Simulation summary

Q: What does r2SCAN+rVV10 give for the band of the O-H stretch of hydrogen-bonded OH bonded to Mo (one mode per cell) at the reacting site after the step O-MoCl4* + H2O → O-MoCl3(OH)* + HCl (earlier: MoCl5 binds at O-H and loses Cl as HCl) on α-cristobalite SiO2(101) with a single-silanol density of 4.9 nm⁻² (A_cell = 1.6 nm²) (remark: the product may have lower forms)?
A: The mean internuclear distance r of the bonds taking part in the stretch is 1.001 angstrom, the Cartesian interatomic force constant along the bond is 32.3 eV/Å² and the H···O hydrogen bond distance is 1.63 angstrom.

Task: estimate the r2SCAN+rVV10 result for the band of the antisymmetric B-Cl stretch of Cl bonded to B (one mode per cell) at the reacting site after the step Si-H* + BCl3 → Si-BCl2* + HCl on hydrogen-terminated silicon (100)-(2×1) with one hydrogen atom at each end of every dimer (A_cell = 1.2 nm²) (remark: the product may have lower forms).
Answer: mean internuclear distance r of the bonds taking part in the stretch 1.750 angstrom and Cartesian interatomic force constant along the bond 17.2 eV/Å²